a-SiO2 surface with an areal OH density of 4.1 × 10¹⁴ cm⁻², reaction O-H* + O-B(NMe2)2* → (O)2B(NMe2)* + HNMe2 (later ligand exchange; following O-H* + B(NMe2)3 → O-B(NMe2)2* + HNMe2; the grafted B is bonded to one O of the surface), 1.45 nm² surface cell | r2SCAN+rVV10 (remark: one patch of a glass that a learned potential made; charges from the smooth valence density) | Bader partial charge q of the O reaction center in the transition state -1.55 e | Bader partial charge q of the H reaction center in the transition state 0.56 e | Bader partial charge q of the B reaction center in the transition state 2.29 e | Bader partial charge q of the N reaction center in the transition state -1.43 e
unmodified α-Al2O3(0001) surface, ligand transfer O* + BF3 → O-BF2* + F*, which hands F to a top Al atom (originally bonded to 3 O), surface unit cell of 1.37 nm² | r2SCAN+rVV10 | q_Bader(O, reacting atom) at the TS -1.72 e | q_Bader(Al, reacting atom) at the TS 2.59 e | q_Bader(B, reacting atom) at the TS 2.48 e | q_Bader(F, reacting atom) at the TS -0.86 e